{"formula": "tetragonal Fe2MnNi3(101)", "sg": "#123", "case": "4.8 Å film", "xc": "SCAN+rVV10", "total magnetic moment per atom [Bohr magnetons per atom]": 2.04}
{"formula": "tetragonal Mn3NPt", "sg": "#115", "case": "Pt_Mn (q = 0) defect (site 2 of 2), 40-atom cell, from the pure elements", "xc": "r2SCAN+rVV10", "defect formation energy [eV]": 1.01}
{"formula": "tetradymite-type Sb2SeTe2", "case": "Bi_Sb defect, 1 in 14", "xc": "rVV10", "substitutional energy [eV]": -0.27}
{"formula": "tetragonal Se4SnZn2", "sg": "#82", "case": "vanadium at the Sn position, 1 in 5", "xc": "PBEsol", "substitutional energy [eV]": 0.17}